Computed values

Within optB86b-vdW, a parallel bilayer of GeI2 in AbC CaB stacking (bottom-up stacking notation, uppercase anions) (remark: not checked against measurements; sensitive to the choice of valence shells) is found to have an E_rel (reference: AbC AbC stacking) of 78.45 meV per unit cell and an interlayer separation measured between the facing planes of atoms of 4.047 Å. Mo diffusion via vacancies in cubic RhAl (rhodium aluminide) [Pm-3m] (substitutional on the Al site, paired with V_Al) was studied in r²SCAN (remark: not checked against measurements), where its solute–vacancy binding enthalpy at 0 K (positive when the pair is bound) equals 0.06 eV.